Relaxed structures from a DFT study of these cases:
- bulk tetragonal (P42/nmc) ZrO2; clamped to the polar phase's lattice in its (100) plane, pseudocubic indices, fourfold axis in the plane along the polar phase's long axis
- bulk rock-salt TaN; stress-free
- a shorted capacitor of tetragonal (P42/nmc) ZrO2 (100) between Ta-ended TaN(111) electrodes; 8 cation planes thick, clamped to the polar phase's lattice, pseudocubic indices, fourfold axis in the plane along the polar phase's long axis, rock-salt TaN strained to fit the film, abrupt single-domain model

They can include metastable forms, forms that only their symmetry keeps from distorting, and reference structures, such as a clean host or a free molecule. Many lattices were held, and may come from another functional. Learned potentials proposed many of the starting structures, and made any amorphous part.

A periodic stack of film and electrode (30 N, 96 O, 40 Ta and 48 Zr atoms), relaxed in r2SCAN+rVV10 with its third lattice vector free:
214
Lattice="5.2694 0 0 0 15.1772 0 0.7251 -6.1225 30.9718" pbc="T T T"
Zr 2.721 7.501 0.018
Zr 5.229 15.149 0.024
Zr 5.241 5.036 0.108
Zr 0.275 10.038 0.207
O 3.765 1.122 1.14
O 1.414 3.828 1.088
O 4.331 8.613 1.073
O 3.919 11.223 1.067
O 1.415 13.972 1.147
O 1.12 1.275 1.218
O 4.061 3.652 1.207
O 3.801 6.117 1.243
O 1.166 6.4 1.164
O 1.737 8.936 1.164
O 1.307 11.465 1.324
O 4.037 13.781 1.251
Zr 5.281 12.643 2.427
Zr 2.622 -0.08 2.484
Zr 5.207 2.476 2.453
Zr 2.604 4.927 2.457
Zr 2.793 10.173 2.486
Zr 5.313 7.491 2.555
O 4.215 1.192 3.705
O 1.011 3.737 3.686
O 1.624 6.248 3.724
O 1.111 8.774 3.729
O 3.754 8.77 3.68
O 4.338 11.307 3.679
O 1.075 13.847 3.707
O 1.588 1.186 3.762
O 3.647 3.727 3.758
O 4.256 6.254 3.777
O 1.72 11.27 3.826
O 3.7 13.866 3.764
Zr 5.287 -0.059 5.007
Zr 2.629 2.439 5.031
Zr 2.692 7.53 4.995
Zr 5.372 10.056 5.022
Zr 5.29 4.985 5.054
Zr 2.689 12.599 5.06
O 3.686 1.172 6.246
O 4.308 8.76 6.246
O 3.743 11.287 6.244
O 1.629 13.891 6.241
O 1.043 1.229 6.281
O 4.247 3.714 6.298
O 1.612 3.76 6.256
O 3.697 6.244 6.287
O 1.065 6.283 6.265
O 1.672 8.817 6.255
O 1.099 11.343 6.288
O 4.272 13.828 6.266
Zr 2.66 -0.062 7.57
Zr 5.293 2.47 7.579
Zr 2.665 4.996 7.566
Zr 5.311 7.524 7.574
Zr 2.694 10.061 7.562
Zr 5.31 12.583 7.557
O 3.708 -1.353 8.779
O 1.069 -1.287 8.763
O 1.626 1.227 8.822
O 4.256 1.18 8.788
O 3.696 3.727 8.849
O 1.06 3.752 8.821
O 4.275 6.248 8.836
O 1.646 6.284 8.801
O 1.083 8.808 8.808
O 3.715 8.767 8.816
O 1.647 11.342 8.791
O 4.286 11.286 8.781
Zr 5.314 -0.055 10.094
Zr 2.657 2.468 10.12
Zr 5.292 4.987 10.13
Zr 2.683 7.508 10.115
Zr 5.307 10.046 10.102
Zr 2.677 12.587 10.079
O 1.65 -1.284 11.263
O 4.264 -1.345 11.304
O 3.706 1.195 11.322
O 1.07 6.283 11.319
O 1.086 11.338 11.322
O 3.704 11.283 11.293
O 1.065 1.222 11.367
O 1.63 3.744 11.384
O 4.264 3.735 11.426
O 3.717 6.25 11.397
O 1.651 8.793 11.367
O 4.293 8.775 11.38
Zr 2.694 10.055 12.624
Zr 5.321 12.621 12.577
Zr 2.645 -0.028 12.653
Zr 5.297 2.434 12.694
Zr 2.694 4.96 12.665
Zr 5.348 7.501 12.671
O 1.025 -1.159 13.681
O 4.263 1.119 13.839
O 1.719 6.361 13.783
O 4.265 11.274 13.777
O 3.706 -1.37 13.862
O 1.63 1.3 13.895
O 1.11 8.81 13.939
O 3.735 8.782 13.927
O 1.6 11.365 13.854
O 3.668 3.697 14.01
O 1.034 3.789 13.962
O 4.32 6.237 13.977
Zr 2.702 -2.606 15.122
Zr 5.294 10.109 15.11
Zr 5.259 -0.114 15.212
Zr 2.709 7.479 15.162
Zr 2.51 2.492 15.316
Zr 5.182 4.873 15.3
O 1.376 -1.514 16.114
O 1.192 6.135 16.327
O 3.912 11.432 16.308
O 3.745 1.236 16.411
O 1.234 11.126 16.444
O 4.04 -1.268 16.486
O 1.127 1.109 16.482
O 4.252 8.93 16.51
O 1.339 3.621 16.595
O 3.99 3.779 16.599
O 3.842 6.378 16.551
O 1.631 8.616 16.566
Zr 5.398 7.486 17.488
Zr 2.63 -0.129 17.631
Zr 2.709 10.181 17.56
Zr 5.366 -2.559 17.658
Zr 5.052 2.301 17.748
Zr 2.597 4.93 17.76
O 0.766 -0.732 18.261
O 2.013 -3.035 18.654
O 4.312 11.045 18.943
O 4.359 5.449 18.999
O 1.686 6.755 18.954
O 4.312 8.218 19.137
N 1.733 9.606 19.3
Ta 3.405 -2.454 20.173
Ta 0.704 -0.66 20.167
Ta 0.845 -3.936 20.294
Ta 3.448 0.813 20.268
Ta 3.52 3.787 20.295
Ta 0.818 5.24 20.269
Ta 3.464 6.74 20.403
Ta 0.83 2.263 20.498
Ta 0.829 8.193 20.506
Ta 3.533 9.715 20.481
N 1.635 -2.266 21.321
N 1.775 3.869 21.549
N 4.375 -3.788 21.569
N 4.261 -0.879 21.583
N 1.743 0.596 21.565
N 4.304 2.25 21.735
N 4.292 5.275 21.749
N 1.712 6.683 21.698
N 4.345 8.182 21.762
Ta 2.504 -3.892 22.755
Ta 5.364 9.859 22.848
Ta 5.371 -2.329 22.888
Ta 2.419 -0.913 22.871
Ta 5.293 0.663 22.9
Ta 2.397 2.22 22.887
Ta 2.49 8.448 22.886
Ta 5.354 3.739 22.985
Ta 2.433 5.194 23.081
Ta 5.26 6.715 23.115
N 3.514 -2.381 24.017
N 3.427 0.661 24.002
N 3.507 3.67 24.091
N 3.381 6.839 24.092
N 3.521 9.87 24.102
N 0.802 -3.877 24.297
N 0.675 2.128 24.339
N 0.743 8.335 24.28
N 0.719 -0.812 24.35
N 0.743 5.215 24.498
Ta 4.194 -3.827 25.487
Ta 1.787 -2.342 25.468
Ta 4.13 -0.818 25.457
Ta 1.777 0.672 25.522
Ta 4.11 2.162 25.491
Ta 1.751 3.624 25.492
Ta 4.142 5.281 25.478
Ta 1.737 6.83 25.557
Ta 4.172 8.271 25.557
Ta 1.791 9.733 25.556
N 5.18 -2.305 26.864
N 5.142 0.639 26.895
N 5.107 3.722 26.865
N 5.144 9.769 26.915
N 2.556 -3.855 26.958
N 2.515 -0.841 26.988
N 2.505 2.159 27.021
N 2.502 5.228 26.961
N 5.111 6.761 26.952
N 2.498 8.248 27.087
Ta 4.347 -3.846 28.268
Ta 1.662 -2.376 28.305
Ta 4.247 -0.831 28.267
Ta 4.313 2.143 28.293
Ta 1.579 3.663 28.292
Ta 4.213 5.195 28.26
Ta 1.648 -5.35 28.379
Ta 1.64 0.706 28.352
Ta 1.591 6.746 28.397
Ta 4.307 8.261 28.406
O 5.122 -2.261 29.541
O 5.072 3.76 29.486
O 2.409 5.121 29.647
O 5.117 6.575 29.631
O 2.422 -0.795 29.682
O 5.148 0.55 29.672
Zr 3.387 6.643 30.93
Zr 3.226 -3.819 30.962
